DFT results

## Na₂O₂ (space group P-62m)
HSE06 results
theoretical lowest direct bandgap: 4.41 eV

## UPtZnO₆ (space group P312)
HSE06 results
theoretical lowest direct bandgap: 3.14 eV
volumetric mass density: 9.08 g/cc

## CsCuTe (space group P63/mmc)
HSE06 results
theoretical lowest direct bandgap: 1.56 eV

## LuLi₂SbS₄ (space group R-3m)
HSE06 results
theoretical lowest direct bandgap: 1.89 eV
volumetric mass density: 4.60 g/cc

## SrCaSn2S4 (space group P4mm)
r2SCAN results
theoretical lowest direct bandgap: 0.66 eV

## Ca2AlNbO6 (space group P21/c)
HSE06 results
theoretical lowest direct bandgap: 5.17 eV

## ordered MgTe₀.₇₅S₀.₂₅ (space group Pmm2)
HSE06 results
theoretical lowest direct bandgap: 2.74 eV

## KRbP₃ (space group Fmmm)
HSE06 results
theoretical lowest direct bandgap: 1.31 eV